Crystal, Case, Functional, Remark, Result
5-atom Pt cluster on bare β-Mo2N(001), "best structure from the search, no reaction with the substrate", RPBE, the same calculation in r2SCAN+rVV10 missed its lab check; rests on an intact structure that is metastable against reacting with the surface; a cluster changed between flat and heaped in this method, "E_3 + E_2 − EN (adsorbed clusters, N the total number of atoms) 1.88 eV"
amorphous indium gallium zinc oxide with an atomic ratio of In:Ga:Zn = 1:3:6, "O atom (neighbours Zn at 1.90 Å (which has 3 O), Ga at 1.93 Å (4 O), Zn at 1.95 Å (4 O), Zn at 2.21 Å (4 O); 2.63 Å from the defect) at an O vacancy holding one H (charge +1; as H on metal; the missing O was bonded to 1 Ga and 3 Zn; nearest metals Ga at 1.7 Å, Zn at 2.1 Å, Zn at 2.4 Å, Zn at 2.8 Å and Zn at 3.3 Å)", r²SCAN, "not checked against measurements; a learned potential made the glass; without the cell's charged background, about 0.2 eV higher per unit of positive charge; with the core hole its sign may differ", initial-state ΔBE(O 1s) vs. the O mean in the defect-free film 0.37 eV; initial-state O 1s core-level binding energy shift relative to the same atom in the defect-free structure 0.54 eV